PET-MAD-S 1.6 (machine-learned potential) gives cubic Hg<sub>4</sub>PoTe<sub>3</sub> in Pm-3m, no. 221 a shear modulus (Hill average) of 18.38 GPa, a Young's modulus (Hill average) of 49.24 GPa, a highest zone-centre vibration of the computed cell of 122.4 cm⁻¹, an energy of mixing from HgPo and HgTe in the Fm-3m structure of 2.013 meV/atom, a Poisson's ratio (Hill average) of 0.339 and a longitudinal speed of sound in a polycrystal of 2.745 km/s.
DFT-PBEsol gives orthorhombic HfSi<sub>2</sub>C<sub>3</sub> in Imm2, no. 44 a shear modulus (Hill average) of 66.72 GPa, a Young's modulus (Hill average) of 179.3 GPa, a Poisson's ratio (Hill average) of 0.344, a longitudinal speed of sound in a polycrystal of 6.701 km/s, a transverse speed of sound in a polycrystal of 3.272 km/s and an elastic Debye temperature of 477.7 K.
MACE-MPA-0 (machine-learned potential) gives tetragonal Zn<sub>3</sub>Hf<sub>5</sub> in P4/mmm, no. 123 a shear modulus (Hill average) of 44.03 GPa, a Young's modulus (Hill average) of 116.9 GPa, an elastic constant C11 of 165.9 GPa, an elastic constant C12 of 71.25 GPa, an elastic constant C13 of 105.3 GPa and an elastic constant C33 of 120.2 GPa.
PET-OMat-S (machine-learned potential) gives EuMg2SiGe in Cmcm a shear modulus (Hill average) of 29.38 GPa, a Young's modulus (Hill average) of 74.02 GPa, a highest zone-centre vibration of the computed cell of 328.7 cm⁻¹, an energy of mixing from EuMg2Ge2 and EuMg2Si2 in the I4/mmm structure of 2.083 meV/atom, a Poisson's ratio (Hill average) of 0.260 and a longitudinal speed of sound in a polycrystal of 4.485 km/s.